Computed values

GGA-PBE run on CaBa3 in P6_3/mmc, No. 194, neutral carbon at an interstitial site, 24-site supercell, μ_Ca at the Ca-rich limit finished: E_f = 1.2 eV